## FrFePO4·6H2O in Imm2
r2SCAN+U results
calculated direct band gap: 3.11 eV
bandgap calculated with spin–orbit coupling (SOC): 3.02 eV

## H8 K1 N3 in #20
HSE06 hybrid DFT results
calculated direct band gap: 4.04 eV
bandgap calculated with spin–orbit coupling (SOC): 4.01 eV